{"formula": "a-InGaZnO4 (low density, 4.75 g/cc)", "case": "Zn atom (bonded to 4 O; 3.56 Å from the defect) at interstitial H (charge -1; as H on metal; nearest metals Ga at 1.7 Å, In at 2.0 Å, In at 2.4 Å, In at 3.2 Å and Ga at 3.4 Å)", "xc": "r2SCAN", "remark": "not checked against measurements; a learned potential made the glass; usually not the lowest form at this charge; without the cell's charged background, about 0.2 eV higher per unit of positive charge; with the core hole its sign may differ", "Zn 1s XPS binding energy shift (initial-state approximation) referenced to the mean of all Zn sites in the defect-free film [eV]": -0.24, "initial-state chemical shift of the Zn 1s XPS binding energy from the same atom's defect-free value [eV]": -0.04}
{"formula": "amorphous InGaZnO_x (In/Ga/Zn molar ratio 1/3/6)", "case": "Zn atom (bonded to 4 O; 2.54 Å from the defect) at interstitial H (charge +1; as a hydroxyl; nearest metals Zn at 2.5 Å, Zn at 2.7 Å, In at 2.7 Å, Zn at 2.7 Å and Ga at 2.8 Å)", "xc": "r2SCAN", "remark": "not checked against measurements; a learned potential made the glass; includes a lasting rearrangement of the glass; without the cell's charged background, about 0.2 eV higher per unit of positive charge; with the core hole its sign may differ", "Zn 1s XPS binding energy shift (initial-state approximation) referenced to the mean of all Zn sites in the defect-free film [eV]": -0.02, "initial-state chemical shift of the Zn 1s XPS binding energy from the same atom's defect-free value [eV]": 0.20}
{"formula": "a-In-Zn-O (cation ratio In:Zn = 1:3)", "case": "Zn atom (bonded to 5 O; 3.46 Å from the defect) at interstitial H (charge -1; as H on metal; nearest metals Zn at 1.7 Å, Zn at 1.8 Å, Zn at 2.5 Å, Zn at 2.6 Å and Zn at 3.0 Å)", "xc": "r2SCAN", "remark": "not checked against measurements; a learned potential made the glass; usually not the lowest form at this charge; includes a lasting rearrangement of the glass; without the cell's charged background, about 0.2 eV higher per unit of positive charge; with the core hole its sign may differ", "Zn 1s XPS binding energy shift (initial-state approximation) referenced to the mean of all Zn sites in the defect-free film [eV]": -0.04, "initial-state chemical shift of the Zn 1s XPS binding energy from the same atom's defect-free value [eV]": 0.41}